compound	case	method	remark	result
amorphous Si2N2O with 1.7 NH2, 3.4 OH and 3.4 NH per nm²	reaction N-H* + Hf(NMe2)4 → N-Hf(NMe2)3* + HNMe2 (Hf(NMe2)4 = tetrakis(dimethylamido)hafnium), 1.18 nm² cell	rev-vdW-DF2//r2SCAN+rVV10	not checked against measurements; its edge-sharing tetrahedra may be unusually reactive; one patch of a glass that a learned potential made; the slab has a lower form	reaction energy (from the separated reactants to the adsorbed products) -1.41 eV; reaction energy (from the separated reactants to the separated products) -1.08 eV; desorption energy of the gaseous product 0.33 eV
hydroxylated monoclinic HfO2(-111), with 2.3 terminal OH and 2.3 bridging OH per nm²	reaction O-H* + ZrCl4 → O-ZrCl3* + HCl (first ligand exchange), 1.31 nm² cell	ωB97M-V//r2SCAN+rVV10	not checked against measurements	reaction energy (from the separated reactants to the separated products) -1.97 eV; reaction energy (from the separated reactants to the adsorbed products, before desorption) -2.62 eV; desorption energy of the gaseous product 0.65 eV
reaction MoH2(cyclo[CCHCHCHCH])(Cp)* → MoH2(Cp)* + cyclo[CCHCHCHCH]* on Mo(111)	-	r2SCAN+rVV10//rev-vdW-DF2	this method puts whole depositions too far uphill	reaction energy (each species adsorbed separately) -0.26 eV
scission of surface-bound RuCl₂(CO) into surface-bound RuCl₂ and CO on Ru(0001)	-	rev-vdW-DF2	this method puts whole depositions too far uphill	reaction energy (each species adsorbed separately) -0.40 eV
W(OH)* → W* + OH* on the W(110) surface	-	optB88-vdW//rev-vdW-DF2	this method puts whole depositions too far uphill	reaction energy (each species adsorbed separately) 0.15 eV
otherwise clean GaN(10-10), with one In atom in the nearest like top site that isn't bonded to the site	reaction H* + H* → H2(g) (recombinative desorption) at two bonded surface atoms (Ga-H and N-H), 1.32 nm² cell	HSE06-D3(BJ)//r2SCAN+rVV10	not checked against measurements	reaction energy (to the separated products) 2.02 eV; reaction energy (to the adsorbed products, before desorption) 1.84 eV; desorption energy of the gaseous product 0.18 eV
the reaction C2H5* → CH3* + CH2* on Si-terminated ZrSi2(021) (axes c < a < b)	-	r2SCAN+rVV10//rev-vdW-DF2	not checked against measurements	reaction energy (each species adsorbed separately) -0.23 eV
SiH₂OC(CH₃)(CHC(CH₃)(O))* → acac* + SiH₂* on the Si-terminated IrSi(011) surface (b < a < c)	acac: acetylacetonate	r2SCAN+rVV10//rev-vdW-DF2	not checked against measurements	reaction energy (each species adsorbed separately) 0.47 eV
AlN(0001), with NH2 on three in four of the top Al atoms and NH3 on the rest, carrying the product of N-H* + MoF6 → N-MoF5* + HF	reaction MoF5* + H2 → MoHF4* + HF, 1.00 nm² cell	ωB97M-V//r2SCAN+rVV10	not checked against measurements; the polar slab has an unscreened field; the precursor's own reaction is doubtful; the reference surface relaxed to a lower form	reaction energy (from the separated reactants to the separated products) 0.76 eV
hydroxylated hexagonal-phase La₂O₃ (0001) (OH coverage = 10.0 nm⁻²)	reaction O-H* + O-HfCl3* → (O)2HfCl2* + HCl (later ligand exchange; following O-H* + HfCl4 → O-HfCl3* + HCl; the grafted Hf is bonded to one O and two OH of the surface), 1.20 nm² supercell	rev-vdW-DF2//r2SCAN+rVV10	not checked against measurements	reaction energy (to the separated products) 1.87 eV; reaction energy (to the separated products, at the best site found) 1.60 eV; reaction energy (to the adsorbed products, before desorption) 1.46 eV; desorption energy of the gaseous product 0.40 eV
non-crystalline Al₂O₃ with 7.2 surface OH groups per square nanometer	reaction [C6H6N]* + GaMe3 → Me* + [C6H6N]GaMe2 (GaMe3 = trimethylgallium) at a full inhibitor layer of aniline (bound by aniline + OH* → C6H6N* + H2O; 4.5 per nm²), surface cell area 1.11 nm²	ωB97M-V//r2SCAN+rVV10	not checked against measurements; one patch of a glass that a learned potential made; the slab has a lower form	reaction energy (from the separated reactants to the separated products) 2.26 eV
organosilicate glass (SiCOH) with CH2 as a quarter of its bridges (modelled as Si32C16O48H32)	reaction Si-O + H2 → Si-H + H-O of one molecule with one Si-O bond, at one 1.62 Å bond picked for a low product, with the attacked Si bonded to 4 O, and the leaving O to 2 Si at an angle of 162° to the bond	r2SCAN+rVV10	this method missed its lab check on reaction energies; the glass is a bond-switching model	reaction energy (from the free gas and the empty glass, negative if favourable) 0.81 eV
clean cobalt (0001) surface	reaction Hacac → C5H7O2* + H* (by C-H scission; Hacac = acetylacetone (enol)), surface cell area 0.84 nm²	r2SCAN+rVV10	not checked against measurements	reaction energy (from the separated reactants to the adsorbed products, with the surface annealed) -1.69 eV
non-crystalline SiO₂ with 4.1 surface OH groups per square nanometer	reaction O-H* + RuCp2 → O-Ru(C5H5)* + CpH (RuCp2 = bis(cyclopentadienyl)ruthenium) at a full inhibitor layer of acetic acid (bound by AcOH + OH* → C2H3O2* + H2O; 3.4 per nm²), surface cell area 1.45 nm²	HSE06-D3(BJ)//r2SCAN+rVV10	not checked against measurements; one patch of a glass that a learned potential made; the slab has a lower form	reaction energy (from the separated reactants to the adsorbed products) 2.09 eV
IrCl(CO)₃* + AlI₂* → Ir(CO)₃* + AlClI₂* on IrAl(110) (Al/Ir termination)	-	optB88-vdW//rev-vdW-DF2	this method puts whole depositions too far uphill	reaction energy (each species adsorbed separately) -1.41 eV
the reaction Al(CH3)Cl2* → Al(CH3)Cl* + Cl* on Al/Ni-terminated NiAl(110)	-	r2SCAN+rVV10//rev-vdW-DF2	this method puts whole depositions too far uphill	reaction energy (each species adsorbed separately) 0.16 eV